DFT results

InGaZnO₄ (amorphous, quench rate = 3 K/ps), In atom (bonded to 5 O; 3.74 Å from the defect) at interstitial H (charge -1; as H on metal; nearest metals In at 1.7 Å, Zn at 2.5 Å, Ga at 2.7 Å, Ga at 2.7 Å and Ga at 3.6 Å) by r2SCAN (remark: such values missed their lab check, which had only other elements; a learned potential made the glass; usually not the lowest form at this charge; includes a lasting rearrangement of the glass) => quadrupole coupling C_Q of ¹¹⁵In 300 MHz, field-gradient asymmetry η 0.53
N on O's site in a stack of amorphous Ta2O5 between TiN(001) electrodes with 5.2 more O per nm², 2.0 Å from the electrode's outer plane at interface 1, at a site bonded to 1 Ta + 1 Ti, 8.6×10¹³ per cm² by PBEsol (remark: one site in one model; not checked against measurements) => formation energy at the electrode's Fermi level (against N2 molecules and O2 molecules) 3.70 eV
the gas-phase dissociative electron attachment e⁻ + ZrF(NMe2) → ZrF⁻ + NMe2 by ωB97M-V//ωB97X-D3(BJ) (remark: not checked against measurements; a ground state's spin is unsure) => thermochemical threshold energy at 0 K 2.88 eV
Cl-covered Si₀.₅Ge₀.₅(100) surface (2×1, 1 Cl on each dimer atom), etch step (*Ge)2(*SiCl)GeCl + H(g) → (*Ge)(*SiCl)GeHCl + *Ge• (H• breaking the Ge-Ge back bond), at a site with one Ge that starts bonded to Cl at 2.16, Ge at 2.44, Ge at 2.45 and Si at 2.47 Å, whose 2.45 Å bond breaks, 1.22 nm² cell by HSE06-D3(BJ)//r2SCAN+rVV10 with a ωB97M-V cluster correction (remark: not checked against measurements; one random arrangement of the alloy) => reaction energy (from the separated reactants to the product) -0.99 eV
H-passivated Si(100)-2×1 with each dimer atom bonded to one H, reaction Si-H* + EtOH → Si-OEt* + H2 (EtOH = ethanol), surface cell area 1.18 nm², p = 10 Pa by transition-state theory on r2SCAN+rVV10 (remark: this method missed its lab check on sticking probabilities; with estimated vibrations) => log10 of the prefactor of the reaction from the adsorbed state in s⁻¹ (250 °C) 11.7, log10 of the rate constant of the reaction from the adsorbed state in s⁻¹ (250 °C) -0.7
amorphous 1:3:2 indium-gallium-zinc oxide, Ga atom (neighbours O at 1.86, 1.87, 1.91, 1.92 and 2.10 Å; nearest metal Ga at 2.80 Å; 2.49 Å from the defect) at interstitial H (charge +1; as a hydroxyl; nearest metals Ga at 2.5 Å, In at 2.6 Å, Zn at 2.7 Å, Ga at 2.9 Å and Ga at 3.3 Å) by HSE06 ΔSCF on r2SCAN geometries (remark: not checked against measurements; a learned potential made the glass; without the cell's charged background, about 0.2 eV higher per unit of positive charge) => core-level Ga 2p binding-energy shift (relative to its element's mean in the defect-free film) -0.02 eV
two-atom system of uncharged Fe and Y in free space, zero of energy at infinitely separated atoms, lowest electronic state obtained by scalar-relativistic ωB97M-V (remark: not checked against measurements) => interaction energy (0.6 Å apart) 926.6 eV, interaction energy (0.7 Å apart) 530.3 eV, interaction energy (0.8 Å apart) 295.4 eV, interaction energy (0.9 Å apart) 168.9 eV, interaction energy (1 Å apart) 99.05 eV, interaction energy (1.1 Å apart) 58.79 eV
Y on Te's site in free-standing monolayer 2H-MoTe2 by rev-vdW-DF2 (remark: such values missed their lab check) => transition level above valence band (+1/0) 0.12 eV, transition level below conduction band (+1/0) 0.98 eV, transition level relative to the vacuum level (+1/0) -4.96 eV, transition level above valence band (0/-1) 0.87 eV, transition level below conduction band (0/-1) 0.24 eV, transition level relative to the vacuum level (0/-1) -4.21 eV
amorphous Ga-Zn-O with Ga:Zn = 5:1, H atom (of a hydroxyl; nearest O at 0.969 and 2.11 Å; its O has Zn at 1.98 Å (which has 5 O), Ga at 2.11 Å (5 O), Ga at 2.18 Å (5 O)) at interstitial H (charge +1; as a hydroxyl; nearest metals Ga at 2.4 Å, Zn at 2.4 Å, Ga at 2.6 Å, Ga at 3.1 Å and Ga at 3.2 Å) by HSE06 on r2SCAN geometries (remark: such values missed their lab check, which had only other elements; a learned potential made the glass) => quadrupole coupling C_Q of ²H 0.289 MHz, field-gradient asymmetry η 0.04
hydroxylated monoclinic ZrO2(-111), with 4.5 bridging OH per nm², surface O atom (bonded to 2 H and Zr; accepting an H bond from O, donating an H bond to O; 0.7 Å above the adsorbate-free surface's top heavy atom) beside reacted H2O2 (split into HO2 (on Zr) and H (on O)), coverage 0.75 per nm² by PBEsol ΔSCF on r2SCAN+rVV10 geometries (remark: its lab check passed, but had no case like this; other products may be lower) => core-level O 1s binding energy (from the vacuum level of the adsorbate-free surface, calibrated to one measured line) 538.48 eV, core-level O 1s binding-energy shift (relative to the substrate's own line) 3.65 eV
dissociative electron attachment to gas-phase MoCl₄(NH₂) forming NH₂⁻ and MoCl₄ by ωB97M-V//ωB97X-D3(BJ) (remark: not checked against measurements) => thermochemical threshold energy at 0 K 1.37 eV
amorphous In-Ga-Zn oxide (In:Ga:Zn = 1:1:2), O atom (bonded to 2 In and 2 Ga; 3.94 Å from the defect) at interstitial H (charge -1; as H on metal; nearest metals Ga at 1.6 Å, Ga at 2.4 Å, In at 2.4 Å, Zn at 2.5 Å and Zn at 3.2 Å) by LAK on r2SCAN geometries (remark: such values missed their lab check; a learned potential made the glass; usually not the lowest form at this charge) => quadrupole coupling C_Q of ¹⁷O 1.38 MHz
BrO + Br channel of gas-phase OBr₂ dissociation by CCSD(T)//ωB97X-D3(BJ) (remark: not checked against measurements) => bond dissociation energy at 0 K 1.30 eV
gaseous Ni(OMe)2, name: dimethoxonickel by CCSD(T)//ωB97X-D3(BJ) (remark: not checked against measurements; a ground state's spin is unsure) => adiabatic ionization energy 9.33 eV
amorphous In-Ga-Zn oxide (In:Ga:Zn = 1:1:4), O atom (neighbours Zn at 1.94 Å (which has 4 O), In at 2.07 Å (5 O), In at 2.11 Å (5 O); 2.54 Å from the defect) at interstitial H (charge -1; as H on metal; nearest metals Ga at 1.6 Å, In at 2.2 Å, Zn at 2.5 Å, In at 3.4 Å and Ga at 3.5 Å) by HSE06 ΔSCF on r2SCAN geometries (remark: not checked against measurements; a learned potential made the glass; usually not the lowest form at this charge; includes a lasting rearrangement of the glass; without the cell's charged background, about 0.2 eV higher per unit of positive charge) => core-level O 1s binding-energy shift (relative to its element's mean in the defect-free film) -0.58 eV
interstitial H near the GeO₂/Ge(001) interface, 1.7 Å from interface 1 in a-GeO₂, bonded to 1 O for q = +1 and to 1 H for q = -1 by TASK (remark: one site in one model; shallow levels aren't counted; its rebonding leaves an atom further out short of a bond; the defect moves or rebonds away from this site; its depth differs with its charge) => stable charge across the gap of Ge -1 e